## amorphous SiO2 with 4.1 OH per nm², RuO4 adsorbed on a full inhibitor layer of 1,3-dimethylimidazol-2-ylidene (bound by IMe + H* → C5H9N2*; 0.7 per nm²), 1.45 nm² cell
r²SCAN+rVV10 results
remark: one patch of a glass that a learned potential made; the slab has a lower form
closest O···H contact, O of the molecule to H of the surface: 1.84 Å
height of the precursor Ru atom above the topmost heavy atom of the undisturbed layer: 0.8 Å
net molecular charge in the adsorbed state (Bader partitioning): -0.09 e

## low-density non-crystalline InGaZnO4 (mass density 4.75 g/cm³), Ga atom (bonded to 4 O; 3.79 Å from the defect) at interstitial H (charge +1; as a hydroxyl; nearest metals Ga at 2.4 Å, Ga at 2.6 Å, Zn at 2.7 Å, Zn at 2.9 Å and In at 3.2 Å)
r²SCAN results
remark: such values missed their lab check; a learned potential made the glass; the sign means little, as η is near 1
gallium-71 quadrupolar coupling C_Q: 17.7 MHz
quadrupole asymmetry parameter η: 0.95